First-principles data

Compound, Space group, Theory, Shear modulus μ [GPa], E [GPa], Poisson's ratio σ, ρ [g cm⁻³], Bulk modulus B [GPa], Ranganathan–Ostoja-Starzewski anisotropy index
thortveitite-type Sc2Ge2O7, C2/m, r²SCAN, 60.6, 161, 0.33, 4.20, 152, 0.41
titanium zinc gallium nitride Ti4ZnGaN2, No. 187, r²SCAN, 113, 275, 0.22, 5.69, 162, 0.05
MgHfPt2Sb2, I-42d, r²SCAN, 56.8, 148, 0.30, 10.9, 123, 0.14
Zr-Ta-Ir compound Zr2Ta3Ir, No. 194, r²SCAN, 81.1, 213, 0.31, 13.1, 186, 0.07